First-principles data

HSE06 gives a neutral vacancy on the Cu sublattice in Ni₃Cu₂Ge₂ (space group R3̄m, No. 166) (28-atom supercell) an electronic density of states near the Fermi level (within about 0.4 eV) of 0.345 states/eV per atom.
r²SCAN+SOC gives a neutral vacancy on the Ag sublattice (site 2 of 3) in Ag₅IrSc₆ (space group Immm, No. 71) (24-atom supercell) an electronic density of states near the Fermi level (within about 0.4 eV) of 0.761 states/eV per atom.
r²SCAN+D3(BJ) gives Cd₅Sc₆Si (space group Cmmm, No. 65) an electronic density of states near the Fermi level (within about 0.4 eV) of 0.732 states/eV per atom.
AM05 gives Sb on the Sn site in NiAs-type CuSn (space group P6₃/mmc, No. 194) (1/16 substitution) an electronic density of states near the Fermi level (within about 0.4 eV) of 0.329 states/eV per atom.
PBEsol gives Hf on the Mn site in manganese aluminum (MnAl) (space group Pm3̄m, No. 221) (1/16 substitution) an electronic density of states near the Fermi level (within about 0.4 eV) of 0.902 states/eV per atom, a spin polarization near EF of -68.33 % and a largest local magnetic moment (spin contribution) of 2.418 Bohr magnetons.
optB88-vdW gives Sn₂Ge₃ (space group I4₁, No. 80) an electronic density of states near the Fermi level (within about 0.4 eV) of 0.070 states/eV per atom.
BEEF-vdW predicts that a neutral vacancy on the Ga sublattice (5-fold site) in Ga₃NiSr (space group I4mm, No. 107) (25-atom supercell) has an electronic density of states near the Fermi level (within about 0.4 eV) of 0.530 states/eV per atom.
PBEsol predicts that Ga₃CuHf₃ (space group C2/m, No. 12) has an electronic density of states near the Fermi level (within about 0.4 eV) of 0.567 states/eV per atom, a shear modulus (VRH average) of 74.20 GPa, a modulus of elasticity (Hill average) of 188.8 GPa and a νH of 0.272.